First-principles data

With PBEsol, we obtain for SrZn2 [Cmmm] a calculated band gap of 0.0 eV.

Calculations on Mg4ZnSn [P4/mmm] with PBEsol yield a volume of 24 Å³/atom.

With PBEsol, we obtain for KLa2NbO6 [C2/m] (+1.5% biaxial strain in the (010) plane) a lowest optical phonon at the zone centre (negative if imaginary) of 88.75 cm⁻¹.

With r2SCAN, we obtain for hafnium zirconium oxide (HfZr$_2$O$_6$) [P$\bar{3}$1m, No. 162] a calculated band gap of 3.9 eV.

With GFN1-xTB (tight binding), we obtain for TiSi$_3$C$_4$ [Pmm2, No. 25] (+1% biaxial strain in the (001) plane, other dimensions held) a calculated smallest direct gap of 1.074 eV.

Calculations on BaCaAs2 [P-6m2] (-1% uniaxial strain along [1-100]) with LDA yield a volume of 29 Å³/atom.

Calculations on intermetallic FePt$_4$ [I4/m, No. 87] with PBEsol+DMFT yield a largest lasting moment of a d shell in the paramagnet of 2.813 μB and a largest instantaneous moment of a d shell of 2.974 μB.

Calculations on Cd2Zn2S3Te [R3m] (-3% biaxial strain in the (0001) plane, other dimensions held) with PBEsol yield an energy relative to the unstrained cell of 18.47 meV/atom and a mean in-plane stress, positive in tension of -4.413 GPa.

Calculations on cadmium gallium tin arsenide (CdGa$_2$SnAs$_4$) [I$\bar{4}$2m, No. 121] with HSE06 yield a volume of 26 Å³/atom.

With LDA, we obtain for intermetallic TiNbMoCu$_5$ [P4/mmm, No. 123] a density of states within about 0.2 eV of the Fermi level of 0.874 states/eV per atom.

With PET-OMAD-S (machine-learned potential), we obtain for CsAgTe [P4/nmm] a bulk modulus of 19 GPa.

Calculations on Zr4V4Sn3Ge [I4mm] with PET-MAD-S 1.6 (machine-learned potential) yield a bulk modulus of 122 GPa.